At the harmonic transition-state theory on rev-vdW-DF2 level, AlH₂–N(CH₃)₃ bond cleavage in adsorbed AlH₂(N(CH₃)₃), leaving AlH₂* and N(CH₃)₃*, on the Al/Ir-terminated (110) surface of IrAl (remark: this method missed its lab check on barriers; a bond is so stretched that an adsorbate may be little more than its pieces; only an estimate, as no saddle converged) shows a decadic logarithm of the forward rate coefficient in s⁻¹ at 200 °C of 5.2, a decadic logarithm of the forward rate coefficient in s⁻¹ at 300 °C of 6.7, a decadic logarithm of the forward rate coefficient in s⁻¹ at 400 °C of 7.8 and a log10(k_rev/s⁻¹) at 300 °C, per site at unit coverages of 7.8.

At the PBEsol ΔSCF on r²SCAN+rVV10 geometries level, a C atom (in a molecule with no bond to the surface; bonded to 2 O and C) of intact adsorbed tBuCOOH on amorphous SiO2 with 4.1 OH per nm² (coverage 0.69 per nm²) (remark: its lab check passed, but had no case like this; one small patch, and a learned potential made the glass; the surface is metastable, as it has a lower form; less sure, as electrons probably drifted into a level that the hole pulls down) shows a binding energy Eb of the carbon 1s level with respect to the vacuum level of the surface without adsorbates (calibrated to one measured line) of 294.56 eV.

At the DD-r²SCAN level, interstitial carbon in Ge (μ_tot(q = 0) = 0 μB, μ_tot(q = -1) = 1 μB) (remark: the spin is unsure; a lower electronic state was found; such values missed their lab check) shows a structural relaxation energy of the q = 0 state from the atomic positions of the q = -1 state of 0.69 eV and a structural relaxation energy of the q = -1 state from the atomic positions of the q = 0 state of 0.23 eV.

At the TASK on r²SCAN geometries level, R3m-phase InGaZnO₄ doped on the Ga site at Ti/(Ti + Ga) = 11.1 at.% (1.4×10²¹ Ti atoms/cm³) (crystalline, Ga and Zn in distinct layers, ordered neutral dopants, lattice constants fixed at pristine r2SCAN values, SOC neglected) (remark: not checked against measurements; the band is ill-defined, so it's taken as rigid; dopant states pin the Fermi level, so the carrier count is an estimate) shows a Fermi level relative to the conduction band minimum of 1.112 eV.